First-principles data

clean Si(001)-2x1, reaction GeH4(g) → GeH3* + H* (dissociative adsorption) at the two atoms of one dimer (bare Si and bare Si), 2.36 nm² slab cell; transition-state theory on HSE06-D3(BJ)//r2SCAN+rVV10 (remark: r2SCAN+rVV10 missed its lab check on barriers); log₁₀ of the rate of crossing the barrier from the gas, per free site, in s⁻¹, at p = 1 Torr and T = 400 °C 3.9; log₁₀ of the rate of crossing the barrier from the gas, per free site, in s⁻¹, at p = 1 Torr and T = 600 °C 3.7; log₁₀ of the rate of crossing the barrier from the gas, per free site, in s⁻¹, at p = 1 Torr and T = 800 °C 3.7; log₁₀ of the rate of crossing the barrier from the gas, per free site, in s⁻¹, at p = 1 Torr and T = 1000 °C 3.6; common logarithm of the rate constant in s⁻¹ for the adsorbed reactant to cross the barrier at 400 °C 9.8; common logarithm of the rate constant in s⁻¹ for the adsorbed reactant to cross the barrier at 600 °C 10.3